Simulation summary

Formula & System & Method & Remark & Intensity-weighted mean harmonic frequency [1/cm] \\
\hline
α-cristobalite SiO2(101) with 4.9 single silanols per nm² & band of the Si-O stretch of OH bonded to Si (mixed with the motion of the slab's own bonds; the higher in wavenumber of 2 such; 2 modes per cell) at the reacting site before the step O-HfCl3* + MeNH2 → O-HfCl2(NHMe)* + HCl (earlier: HfCl4 binds at O-H and loses Cl as HCl), 1.6 nm² cell & GGA-PBEsol & such values missed their lab check in r2SCAN+rVV10 & 970 \\